DFT (r2SCAN) predicts that AgZn2GaSe4 (space group I-42m) has a ΔHf of -0.69 eV/atom. DFT (r2SCAN) predicts that YbAuAl intermetallic (space group Pnma) has an atomic volume of 20.6 Å³/atom.